Simulation summary

Compound & Symmetry & Case & Method & BSE binding energy of the lowest singlet exciton [eV] & Energy of the first bright exciton relative to the lowest singlet exciton [meV] & Splitting between the lowest singlet and the first non-dark singlet [meV] & First bright exciton's total oscillator strength [per nm³] & Oscillator strength f of the lowest-energy bright exciton, maximized over light polarization [per nm³] & Exciton singlet–triplet splitting [meV] \\
\hline
HfTi3O8 & P-4m2 & gap: G0W0 & the Bethe-Salpeter equation (on r2SCAN's bands) & 0.294 & 131 & 0.000 & 1.27 & 1.9 & 12.5 \\